Calculated properties

[RPBE//rev-vdW-DF2] reaction Cu(P(CH3)3)(acac)* → Cu(acac)* + P(CH3)3* on Al-terminated θ-CuAl2(001) precovered with 15.9 Al per nm², 1.83 nm² cell, acac: acetylacetonate (remark: the top lies below the separated reactants or products): E_TS relative to the gas-phase reactant = -0.82 eV
[RPBE//r2SCAN+rVV10] a-SiO2, 1.4 free OH per square nanometre, ligand transfer O* + BBr3 → O-BBr2* + Br*, which hands Br to a top Si atom (originally bonded to 4 O), 1.45 nm² cell (remark: not checked against measurements; one patch of a glass that a learned potential made; the site is in a strained three-membered ring; the surface is metastable, as it has a lower form): adsorption energy E_ads prior to reaction, with negative values for exothermic adsorption = 0.43 eV, reaction energy from the separated reactants to the product = -0.61 eV
[HISS] oxygen vacancy near the GeO2/Ge(001) interface, 1.9 Å into the amorphous GeO2 from interface 1, total charge 0, reaction: Ge-Ge + HF → Ge-F + H-Ge (remark: one path at one site in one model; not checked against measurements): forward activation energy = 2.04 eV
[r2SCAN+rVV10] one Zr atom on suspended single-layer 1T-PtSe2 with a closest-spaced pair of V_Se, one per face (remark: not checked against measurements; may not be converged; assumes that the spin changes freely; leaving the opening costs more; at its deepest site the atom has taken the place of one Pt, which it pushed off; a lower state that displaces an atom of the sheet isn't counted): E_b for penetration through the sheet, from the most stable site = 1.12 eV